DFT results

According to DFT (PBEsol), ZnAg6Cl8 [Fm-3m] has an electron band mass of 0.27 m_e.
At the PET-MAD-S 1.6 (machine-learned potential) level, Na2WS4 [Fd-3m] shows a Voigt–Reuss–Hill shear modulus of 15.16 GPa, a Young's modulus E in the Hill approximation of 39.01 GPa, a single-crystal elastic constant C11 of 59.05 GPa, a single-crystal elastic constant C12 of 16.09 GPa and a single-crystal elastic constant C44 of 11.97 GPa.
At the DFT (PBEsol) level, KSbO3 [Pnma] ((100)-plane biaxial strain: -2.4%) shows an E_strain of 16.50 meV per atom and a half-trace of the in-plane stress tensor (compression negative) of -8.930 GPa.
At the PBE0@PBE level, HfS2 [Fd-3m] ((111)-plane biaxial strain: -2%) shows a calculated E_g (direct) of 2.041 eV.